Calculated properties

Within HSE06, C on O's site next to Ga on Zr's site in monoclinic ZrO2 (P21/c) (in its lowest form at each charge) (remark: the supercell may bias an open shell's anisotropy; not checked against measurements) is found to have a lowest principal elastic dipole moment at charge +2 and E_F = E_v (positive sign: defect expands the lattice) of -0.2 eV, an elastic dipole P_mid (intermediate eigenvalue, positive for outward expansion of the crystal), charge +2, E_F = VBM of 4.6 eV and a most positive principal value of the elastic dipole tensor for charge state +2, Fermi level pinned at the VBM (positive for an expansive defect) of 10.1 eV.

Within HSE06, W on Hf's site next to Y on Hf's site in monoclinic HfO2 (P21/c) (in its lowest form at each charge) (remark: the supercell may bias an open shell's anisotropy; not checked against measurements) is found to have a defect level E(+1/0) − E_v, hydrostatic strain with ΔV/V₀ = -1.5% of 3.078 eV, a defect level E(+1/0) − E_v, hydrostatic strain with ΔV/V₀ = +1.5% of 3.050 eV, a defect level E(+1/0) − E_v, (001) biaxial strain of -2% of 3.170 eV, a defect level E(+1/0) − E_v, (001) biaxial strain of +2% of 3.040 eV, a (+1/0) charge transition level above the VBM at -1% strain under uniaxial stress along [100] of 3.086 eV and a (+1/0) charge transition level above the VBM at +1% strain under uniaxial stress along [100] of 3.018 eV.

Within DD-r²SCAN + one-dimensional multiphonon theory with HSE06 coupling, Re on Zn's site in wurtzite ZnO (P63mc) (net spin 2 μB at charge +3 and 3 μB at charge +2) (remark: the repulsion is overstated; such values missed their lab check badly, and real capture can be far faster) is found to have a hole-capture cross section of the +2 charge state at 300 K, direct multiphonon process of 3.6e-23 cm².

Within r²SCAN with half a core hole, an O atom (neighbours Ga at 2.01 Å (which has 4 O), Ga at 2.01 Å (4 O), Zn at 2.06 Å (4 O), Zn at 2.14 Å (4 O); 2.21 Å from the defect) at an O vacancy (charge +2; the missing O was bonded to 1 In, 1 Ga and 2 Zn; nearest metals Zn at 2.1 Å, Zn at 2.2 Å, In at 2.4 Å, Ga at 2.5 Å and In at 3.0 Å) in amorphous 2:1:3 indium-gallium-zinc oxide (remark: such values missed their lab check; a learned potential made the glass) is found to have an E_onset(with defect) − E_onset(without defect) for the same atom's O K-edge absorption of -0.20 eV and a shift of the intensity-weighted mean energy of the O K-edge absorption vs. the same atom with the defect absent of -0.57 eV.